Simulation summary

compound & system & method & remark & lower limit of the common logarithm of the Co(0001)-to-SiO$_{2}$ uptake-rate ratio at 150 °C & upper bound for the uptake rate on Co(0001) relative to that on SiO$_{2}$, as log10, at 150 °C \\
\hline
clean Co(0001) surface versus an a-SiO$_{2}$ surface with 4.1 OH groups per nm² & initial uptake of bis(acetylacetonato)dicarbonylruthenium with no inhibitor, precursor pressure at the surface 10 Pa & transition-state theory on rev-vdW-DF2//r2SCAN+rVV10 (no better than guessing on published processes) & this method missed its lab check on sticking probabilities; first steps on ideal surfaces, not a film's selectivity; one patch of a glass that a learned potential made; the limits are for a further step that takes 1 s or no time; the slab has a lower form; this approach missed its lab check on selectivity; uptake on Co(0001) may be too high; uptake on SiO2 is rough & 6.8 & 12.8 \\